DFT results

Si<sub>2</sub>GeSn in Pmm2, neutral tin vacancy (V<sub>Sn</sub>), under +1.5% of biaxial strain in the (001) plane ({001} on the underlying tetragonal axes), 32-atom cell, from the pure elements | MACE-MPA-0 (machine-learned potential) | formation energy: 1.79 eV